## near-interface O interstitial at Al<sub>2</sub>O<sub>3</sub> on GaN(0001), 2.2 Å into the GaN from interface 1, the Ga face, (0001), of GaN against Al2O3, bonded to 4 Ga at charge +2, bonded to 3 Ga at charge -2
TASK results
remark: one site in one model; a metastable level in HSE06; the same calculation in HSE06 missed its lab check
transition level above valence band of GaN (0/-1): 2.72 eV